a-HfO2 with an OH site density of 6.7 sites/nm², reaction [C2H3O2]* + HfCp2Me2 → Me* + [C2H3O2]Hf(C5H5)2Me* (HfCp2Me2 = bis(cyclopentadienyl)dimethylhafnium) at a full inhibitor layer of acetic acid (bound by AcOH + OH* → C2H3O2* + H2O; 6.7 per nm²), less one molecule per cell,, surface cell area 1.19 nm², p = 10 Pa | transition-state theory on r2SCAN+rVV10 (remark: not checked against measurements; an unconfirmed saddle; one patch of a glass that a learned potential made; with estimated vibrations) | log10(ν / s⁻¹) of the reaction out of the adsorbed state at 250 °C: 11.6 | log k (base 10, k in s⁻¹) for the surface reaction from the adsorbed state at 250 °C: -3.6
amorphous In-Ga-Zn-O (In:Ga:Zn = 1:3:2), H atom (neighbours Zn at 1.58 Å (which has 3 O), Ga at 1.98 Å (4 O); nearest O at 2.44 and 2.53 Å) at an O vacancy holding one H (charge -1; as H on metal; the missing O was bonded to 2 Ga and 1 Zn; nearest metals Zn at 1.9 Å, Ga at 2.0 Å, Ga at 2.7 Å, Ga at 3.2 Å and In at 3.4 Å) | HSE06 on r2SCAN geometries (remark: such values missed their lab check, which had only other elements; a learned potential made the glass; metals trap two of the electrons, and in HSE06 such forms are almost never as stable as charge +1) | NQCC C_Q for ²H: 0.064 MHz | electric-field-gradient (EFG) asymmetry η: 0.31
L12 Cu3Pd in Pm-3m, No. 221 | PBEsol (remark: not checked against measurements) | Fermi surface area (both spin channels included): 38.0 Å⁻² | Fermi velocity averaged over the Fermi surface: 8.03 ×10⁵ m/s | g(E_F), electronic density of states per atom at the Fermi level: 0.406 states/(eV atom)
reaction CO* → C* + O* on Ir(111) precovered with 3.9 CH per nm², in-plane cell area 1.03 nm² | rev-vdW-DF2 | breaking C-O bond distance at the TS: 1.93 Å | magnitude of the imaginary frequency at the transition state in the rigid-slab approximation: 353 cm^-1 | net atomic Bader charges summed over the adsorbate in the transition state: -0.94 e | ZPVE correction to the forward barrier height: -0.08 eV